Simulation summary

DFT-HSE06 predicts that substitutional tin on the indium site in B2InO6Sc (R-3) has a transition level above valence band (+1/-1) of 4.22 eV and a transition level below conduction band (+1/-1) of 1.76 eV.
DFT-HSE06 gives a (011)-oriented surface of Cl5Cs3Hg (Pnma) (top layer Cl, then Cl and Cs, from the bulk band edges) an ionization energy of 7.40 eV.
DFT-r2SCAN predicts that a (112)-oriented surface of Cs2CuF6 (I4/mmm) (top layer 2 F, then Cs2CuF2) has a filled surface states above valence top of 0.24 eV and a tensile surface stress averaged over directions of 0.1 N/m.
r2SCAN with HSE06 band edges gives substitutional fluorine on the oxygen site in CaO6Si2Zn clinopyroxene (Wyckoff position 8f (0.14, 0.25, 0.68), at the chemical potential limit most favorable to the defect) a formation energy with Fermi level at valence band top (charge +1) of -2.44 eV and a formation energy with Fermi level at valence band top (charge -1) of 7.81 eV.
DFT-HSE06 gives W on Hf's site next to Y on Zr's site in HfZrO4 (Pc) (an ordered alloy) a transition level above valence band (-2/-3) of 5.05 eV and a transition level below conduction band (-2/-3) of 0.53 eV.
DFT-HSE06 gives a (100)-oriented surface of NaCl-type CsH (top layer CsH, then CsH, from the bulk band edges) an ionization energy of 3.79 eV.
DFT-r2SCAN predicts that a (110)-oriented surface of CaGa4O7 (C2/c) (top layer O, then Ga and O, from the bulk band edges) has an electron affinity of 3.56 eV.
DFT-r2SCAN gives ordered In0.5Al0.5P (I-42d) an energy above hull of 0.0 meV/atom, a cohesive energy of 3.75 eV/atom and a density of 3.69 g/cm³.
r2SCAN with HSE06 band edges gives Eu on Hf's site in HfO2 (P42/nmc) (remark: further charges may be stable) a unpaired electrons (charge +3) of 2, a unpaired electrons (charge 0) of 5, a unpaired electrons (charge -1) of 6, a unpaired electrons (charge -2) of 7 and a unpaired electrons (charge -3) of 8.
r2SCAN+rVV10 predicts that the (0001) surface of 1T-HfS2 (P-3m1) (ending in S over Hf) has an outer atoms move out from slab middle (S) of 0.00 Å.
DFT-r2SCAN predicts that a (001)-oriented surface of SiV5 (Cmmm) (top layer V2Si, then 3 V and, on the other side, top layer 3 V, then V2Si) has a mean surface energy of 2.38 J/m² and a mean tensile surface stress averaged over directions of 2.6 N/m.
DFT-r2SCAN predicts that the (110) surface of Sc5Al (Cmmm) (ending in Sc over Sc and Sc and, on the other side, ending in Sc over Sc and Al) has a mean surface energy of 1.45 J/m² and a mean tensile surface stress averaged over directions of 1.7 N/m.
DFT-r2SCAN predicts that a (010)-oriented surface of brannerite-type MgO6V2 (C2/m) (top layer MgO6V2, then MgO6V2, from the bulk band edges) has an ionization energy of 7.52 eV.
r2SCAN with HSE06 band edges predicts that substitutional sulfur on the oxygen site in H3NO6Sr2 (P-62m) (Wyckoff position 3f (0.81, 0, 0)) (remark: further charges may be stable) has a transition level above valence band (+2/0) of 1.54 eV and a transition level below conduction band (+2/0) of 3.20 eV.
DFT-r2SCAN predicts that a (110)-oriented surface of chalcopyrite AgGaS2 (top layer S, then AgGa, from the bulk band edges) has an ionization energy of 6.07 eV.
DFT-r2SCAN gives the (001) surface of NaNdO2 (I41/amd) (ending in O over NaNd) (remark: 4f levels left out) a filled surface states above valence top of 0.59 eV, an empty surface states below conduction bottom of 0.61 eV and a tensile surface stress averaged over directions of 1.2 N/m.
r2SCAN with HSE06 band edges gives a magnesium monovacancy in MgO7S2 (P-1) (1a (0, 0, 0)) (remark: further charges may be stable) an emission width at 300 K (electron capture at charge -1) of 0.99 eV.
r2SCAN with HSE06 band edges gives substitutional iron on the scandium site in KO2Sc (R-3m) a transition level above valence band (+2/+1) of 1.25 eV, a transition level below conduction band (+2/+1) of 4.12 eV, a transition level above valence band (+1/0) of 1.43 eV, a transition level below conduction band (+1/0) of 3.93 eV, a transition level above valence band (0/-1) of 3.52 eV and a transition level below conduction band (0/-1) of 1.84 eV.
DFT-HSE06 predicts that a zirconium–yttrium defect pair (Zr_{La}–Y_{La}) in hexagonal La2O3 (P-3m1) (remark: a level of Y_La(-1) may be missing) has a binding energy (positive if they attract) (Fermi level at the conduction band's bottom) of 0.03 eV.
r2SCAN+rVV10 gives Br3PaS (C2/m) an exfoliation energy of 8.3 meV/Å², an exfoliation energy of 40 meV/atom and an exfoliation energy without relaxing the layer of 14.9 meV/Å².
DFT-r2SCAN predicts that a neutral oxygen monovacancy in LaO6Y3 (C2) (4c site (0.15, 0.63, 0.53), under O-rich conditions) has a formation energy of 6.84 eV.
r2SCAN+rVV10 with HSE06 band edges gives Dy vacancy in RbDyS2 (R-3m) (in the growth that favours it most) (remark: further charges may be stable) a formation energy with Fermi level at valence band top (charge +3) of 1.79 eV, a formation energy with Fermi level at valence band top (charge +2) of 2.22 eV, a formation energy with Fermi level at valence band top (charge +1) of 2.58 eV, a formation energy with Fermi level at valence band top (charge 0) of 4.02 eV, a formation energy with Fermi level at valence band top (charge -1) of 4.94 eV and a formation energy with Fermi level at valence band top (charge -2) of 6.00 eV.
DFT-r2SCAN gives a (100)-oriented surface of Co16Hf6Si7 (Fm-3m) (top layer Hf4Si3, then 4 Co) a work function of 3.58 eV.
DFT-r2SCAN gives dilute substitutional boron on the nitrogen site in GaN2Ti3 (P6_3/mmc) a heat of solution at saturation of 0.50 eV and a change of volume of 4.4 Å³ per solute atom.